| compound | system | method | remark | result |
|---|---|---|---|---|
| S substituting for Al at the Σ3 (111)[1-10] symmetric tilt grain boundary in CsCl-type RuAl | 1.62 solute atoms per nm² | PBEsol + Landauer transport | the same calculation in r2SCAN missed its lab check on pure metals' clean boundaries; may not be converged | RA_doped − RA_clean -0.13 fΩ m²; area-normalized resistance 1.37 fΩ m²; electron reflection coefficient R (mean) 65.4 %; Landauer conductance divided by cross-sectional area 0.4784 ×10¹⁵ S/m² |
| Ru at the grain boundary of a Σ13 (431)[-111] symmetric tilt bicrystal of bcc Mo | on Mo sites, solute coverage 3.95 atoms/nm² | PBEsol + Landauer transport | the same calculation in r2SCAN missed its lab check on pure metals' clean boundaries; may not be converged | RA_doped − RA_clean 0.036 fΩ m²; area-normalized resistance 0.807 fΩ m²; electron reflection coefficient R (mean) 49.7 %; Landauer conductance divided by cross-sectional area 0.6159 ×10¹⁵ S/m² |
| Mo at the Σ5 (210)[001] symmetric tilt grain boundary in fcc Ir | substituting for Ir, 6.05 solute atoms per nm² | PBEsol + Landauer transport | the same calculation in r2SCAN missed its lab check on pure metals' clean boundaries; may not be converged | RA_doped − RA_clean 0.49 fΩ m²; area-normalized resistance 0.938 fΩ m²; electron reflection coefficient R (mean) 65.9 %; Landauer conductance divided by cross-sectional area 0.7032 ×10¹⁵ S/m² |
| fcc Cu Σ11 (113)[1-10] symmetric tilt GB with Mg at the boundary | on Cu sites, solute coverage 4.72 atoms/nm² | PBEsol + Landauer transport | the same calculation in r2SCAN missed its lab check on pure metals' clean boundaries; may not be converged | RA_doped − RA_clean 0.0458 fΩ m²; area-normalized resistance 0.111 fΩ m²; electron reflection coefficient R (mean) 11.2 %; Landauer conductance divided by cross-sectional area 1.010 ×10¹⁵ S/m² |
| Ti at the (10-11)[1-210] symmetric tilt grain boundary in hcp Ru | on Ru sites, solute coverage 7.6 atoms/nm² | PBEsol + Landauer transport | the same calculation in r2SCAN missed its lab check on pure metals' clean boundaries; may not be converged | RA_doped − RA_clean 0.459 fΩ m²; area-normalized resistance 0.743 fΩ m²; electron reflection coefficient R (mean) 54.6 %; Landauer conductance divided by cross-sectional area 0.7346 ×10¹⁵ S/m² |
| N-doped asymmetric Σ75 (3 -4 0)/(2 -11 10) grain boundary (52.2°) in CsCl-type NiAl | lowest-energy solute arrangement identified, 3.25 per nm² | PBEsol + Landauer transport | the same calculation in r2SCAN missed its lab check on pure metals' clean boundaries; includes any change in the boundary's own structure; may depend on the cell's size; may not be converged | RA_doped − RA_clean 0.264 fΩ m² |
| Si substituting for Sc at the Σ11 (113)[1-10] symmetric tilt grain boundary in L12 Al3Sc | solute concentration per unit boundary area: 0.9 nm⁻² | LAK + Landauer transport | the same calculation in r2SCAN missed its lab check on pure metals' clean boundaries; may not be converged | RA_doped − RA_clean -0.31 fΩ m²; area-normalized resistance 1.47 fΩ m²; electron reflection coefficient R (mean) 45.6 %; Landauer conductance divided by cross-sectional area 0.3104 ×10¹⁵ S/m² |